Simulation summary

Compound, Symmetry, System, Theory, Result
In₂GaS, "Cmcm, No. 63", -, r2SCAN, a 4.143 Å; unit cell dimension b 21.48 Å; lattice parameter c 4.040 Å; crystallographic density Dx 6.122 g cm⁻³; avg. NN distance rNN 2.745 Å; shortest bond length from S to its first coordination sphere 2.651 Å
K₂CdSiS₄, "I4̄2m, No. 121", at the lattice parameters of Ag₂CdSiS₄, LC-ωPBE, calculated VBM–CBM gap 8.3 eV